With hybrid DFT (HSE06), we obtain for KYTe$_2$ [R-3m] a computed least direct gap of 3.03 eV, a density of 4.46 g/cm³ and an energy above competing phases of -142 meV/atom. With DFT-PBE, we obtain for Fe1 Mo1 O4 [No. 216] a density of 2.32 g/cm³, an energy above competing phases of 5 meV/atom, a cohesive energy of 5.66 eV/atom and a states at Fermi level of 0.55 per eV per atom. Measurements on Fe1 Mo1 O4 (β (MnMoO4 type, monoclinic), C2/m) find a density of 4.368 g/cm³ (X-ray density). Calculations on Co$_9$Ga$_8$Ge$_2$ [R-3m] (non-spin-polarized) with DFT (r2SCAN) yield a bulk modulus of 189 GPa. With r2SCAN+rVV10, we obtain for Sc$_3$B$_5$C [P-62m] a volume of 9.6 Å³/atom. With DFT-PBE, we obtain for CrSbS$_3$ (chromium antimony trisulfide) [Pnma] a density of 4.33 g/cm³, an energy above competing phases of 1 meV/atom and a cohesive energy of 3.70 eV/atom. With DFT (r2SCAN), we obtain for Ti$_4$Ru [I4/m] a volume of 16.0 Å³/atom. Calculations on W$_2$CCl$_2$ [R-3m] with r2SCAN+rVV10 yield a formation energy of -0.35 eV/atom. Calculations on Ba$_3$Ge$_4$C$_2$ [Ibam] with r2SCAN+rVV10 yield a shear modulus of 18 GPa and a Young's modulus of 46 GPa. With DFT (r2SCAN), we obtain for Rb$_3$Pd$_4$F$_{12}$ [P4/mmm] a formation energy of -1.99 eV/atom. With DFT (r2SCAN), we obtain for La2MnNi9 [Cmmm] a magnetic moment of 0.54 μB/atom. With DFT (r2SCAN), we obtain for LiCaLa$_3$Ge$_3$ [P-31m] a formation energy of -0.79 eV/atom. Calculations on Li2CoMnO4 [P2/c] with PBEsol+DMFT at 600 K, paramagnetic yield a largest instantaneous local moment along one axis by DMFT of 3.13 μB, a paramagnet's largest lasting local moment along one axis by DMFT of 3.0 μB and a gap of the paramagnet by DMFT of 2.6 eV.